Simulation summary

TiN/o-HfO2/TiN stack in short circuit ((001)-oriented Pca2_1 film, Ti-terminated (111) electrodes), 8 cation planes thick, rock-salt TiN strained to fit the film, abrupt single-domain model, polarization counted from cubic fluorite, with 1/2 F added for each outermost cation at its top interface, polarized toward the top interface; PBEsol on r2SCAN+rVV10 geometries (remark: not checked against measurements; includes any change in the interface's reconstruction); energy change from the stoichiometric interface (relative to F2 at 0 K, uncorrected): -4.69 eV per F added
Al2SbAs in P-4m2, Ag substitutional on Al, an ordered alloy; DD-RSH-CAM; shortest Ag–As bond length, q = 0: 2.57 angstrom; Ag off-site displacement, q = 0: 0.14 angstrom; shortest Ag–As bond length, q = -1: 2.57 angstrom; Ag off-site displacement, q = -1: 0.14 angstrom; shortest Ag–As bond length, q = -2: 2.57 angstrom; Ag off-site displacement, q = -2: 0.15 angstrom
corundum (Al2O3), Hf substitutional on Al paired with interstitial H, charge +1, spin 1/2, about C1 symmetry, nucleus: Hf with 1 H at 1.92 Å and 6 O at 1.99 to 2.11 Å, part of the defect, 1.92 Å from the atom with the most spin; DFT-HSE06 (remark: this charge is never the stable one; the isotropic part lacks core polarization); A_iso(¹⁷⁷Hf): 52.9 MHz; ¹⁷⁷Hf dipolar HFC A_dip (A∥ = A_iso + 2A_dip): 15.6 MHz
amorphous In-Zn oxide (In:Zn = 5:1), In atom (bonded to 5 O and 1 H; to 5 O without the defect; 1.98 Å from the defect) at an O vacancy with one H 4.1 Å away (charge +1; as H on metal; the missing O was bonded to 4 In; the metals nearest to the vacant site are In at 2.2 Å, In at 2.3 Å, In at 2.5 Å, In at 2.7 Å and Zn at 2.9 Å); DFT-r2SCAN (remark: not checked against measurements; a learned potential made the glass; without the cell's charged background, about 0.2 eV higher per unit of positive charge; with the core hole its sign may differ); In 1s binding energy shift in the initial-state approximation, relative to the In mean in the pristine film: 0.51 eV; initial-state In 1s core-level binding energy shift relative to the same atom in the defect-free structure: 0.49 eV